r2SCAN on HSE06 geometries run on 4H-silicon carbide, iron interstitial (Fe_i), 4H polytype, charge -1, spin 1/2, about C1 symmetry, nucleus: Si with 4 C at 1.88 to 2.00 Å and 1 Fe at 2.22 Å, 2.22 Å from the atom with the most spin (remark: the isotropic part lacks core polarization) finished: Si-29 contact hyperfine constant = 4.61 MHz, ²⁹Si anisotropic hyperfine parameter b (with A∥ = a + 2b) = -4.07 MHz
r2SCAN run on symmetrical [-111] tilt boundary on the (972) plane (Σ = 67) in f.c.c. copper finished: distance from the centre of the largest interstitial void to the nearest atomic nucleus = 1.99 angstrom